{"compound": "AlAgLiBS₄", "space_group": "I-4, No. 82", "system": "(101) surface plane", "method": "DFT-r2SCAN", "surface energy [J/m²]": 0.39}
{"compound": "NiWP₈", "space_group": "P-31c, No. 163", "system": "(0001) surface plane, spin polarization neglected", "method": "DFT-r2SCAN", "surface energy [J/m²]": 1.03}
{"compound": "L10 AuCu", "space_group": "P4/mmm, No. 123", "system": "(101) surface plane", "method": "DFT-r2SCAN", "surface energy [J/m²]": 1.12}
{"compound": "AlZrPt₂", "space_group": "P6₃/mmc, No. 194", "system": "(10-11) surface plane", "method": "DFT-PBEsol", "surface energy [J/m²]": 2.19}